r²SCAN run on Sr-Zn-Ga compound Sr5ZnGa2 in I4/mcm, No. 140 finished: bulk modulus B = 24 GPa
r²SCAN run on La3YV4O16 (lanthanum yttrium vanadium oxide) in C222, No. 21 finished: E_form = -3.3 eV atom⁻¹
r²SCAN run on Nb-Mo-Ga compound Nb6Mo2Ga in P-3m1, No. 164 finished: unscreened intraband plasma energy = 3.59 eV, minimum unscreened ħω_p over polarizations = 3.50 eV, ħω of the lowest plasmon = 21.31 eV, −ε1/ε2 at 633 nm = 0.23, solar absorptance at zero transmittance = 34 %, T_vis of a 10 nm film = 17 %
r²SCAN run on lithium zinc germanate (Li2ZnGeO4) in Pc, No. 7 finished: bulk modulus B = 91 GPa